compound & symmetry & method & remark & result \\
\hline
rhombohedral CaNiCuZn intermetallic & R3m & r²SCAN & metallic, and in good metals electrons carry most of the heat & bulk over shear modulus 2.22; longitudinal sound speed 4.49 km/s; transverse sound speed 2.38 km/s; mean sound speed 2.66 km/s; Debye temperature 301 K; minimum lattice thermal conductivity 0.74 W/(m K) \\
monoclinic Ba2MgAg2 intermetallic & C2/m & r²SCAN & - & colour CIELAB (L*) 82; colour CIELAB (a*) 3; colour CIELAB (b*) 7; colour CIELAB (C*) 8 \\